1. anti-Ruddlesden–Popper Ca4Bi2O: DSH calculated minimum direct band gap 2.039 eV
2. TiC [P6/mmm, hexagonal], fixed TiO cell: r²SCAN bulk resistivity × MFP, c direction 5.026 10⁻¹⁶ Ω m²
3. Cu2O [Pn-3m, cubic]: optB88-vdW softest optical mode frequency at q = 0 (negative if unstable) 74.61 cm⁻¹
4. K2TlTaSe4 [I-42m, tetragonal]: PBEsol E_f -0.89 eV atom⁻¹
5. Zr5VC2N4 [P-6m2]: r²SCAN basal-plane resistivity due to electron-phonon scattering at 300 K 33.78 micro-ohm cm, c-axis resistivity due to electron-phonon scattering at 300 K 87.53 micro-ohm cm, electron-phonon coupling parameter 0.348, electron mean free path (EMFP) at 300 K 6.607 nm
6. CrHfWN3 [P3m1]: RPA@r²SCAN E_f -0.68 eV atom⁻¹
7. Cu5Au [P2/m, monoclinic]: HSE06 density of states N(E) averaged over approximately EF ± 0.4 eV 0.235 states/eV per atom
8. Fe2Co3Ge [P-3m1, trigonal]: rSCAN total magnetic moment per atom 1.83 μB/atom